{"formula": "Pb₃Se₂Te(101̄0)", "sg": "P3̄m1", "case": "11.4 Å thick layer", "xc": "HSE12s", "electron affinity [eV]": 3.92}
{"formula": "Pb2PdCl6", "sg": "P21/c", "case": "(001) surface, 12.1 Å film", "xc": "PBEsol", "electron affinity [eV]": 4.75}
{"formula": "RbSb(0 0 1)", "sg": "P2₁2₁2₁", "case": "12.7 Å thick layer", "xc": "HISS", "electron affinity [eV]": 1.10}
{"formula": "Cd₂Hg₂STe₃(0 1 0)", "sg": "Cm", "case": "4.5 Å thick layer", "xc": "PBEsol", "electron affinity [eV]": 3.72}